Computed values

clean Ta(110) surface, surface Ta atom (bonded to H and 10 Ta, and to 2 Si of the adsorbate; 0.1 Å above the adsorbate-free surface's top heavy atom) beside reacted trisilylamine (split into H3NSi3 (on Ta) and 6 × H (on Ta)), coverage 0.81 per nm² by RPBE ΔSCF on r2SCAN+rVV10 geometries (remark: its lab check passed, but had no case like this; other products may be lower) => core-level Ta 4f7/2 binding energy (from the Fermi level, calibrated to one measured line) 21.95 eV, core-level Ta 4f7/2 binding-energy shift (relative to the substrate's own line) 0.38 eV